DFT results

crystal  case  functional  remark  elastic stiffness constant C44 [GPa]  elastic stiffness constant C55 [GPa]  elastic stiffness constant C66 [GPa]
Mg-doped polar orthorhombic Hf0.5Zr0.5O2 (Pca2₁) with Mg on 3.12% of cation sites and charge-compensating vacancies on 1.56% of O sites  no applied stress, random alloy modelled by one Zr16Hf15MgO63 SQS, single-domain, axis convention: 1 the longest axis, 3 parallel to P on the fluorite-referenced branch  HSE06  not checked against measurements  87  77  118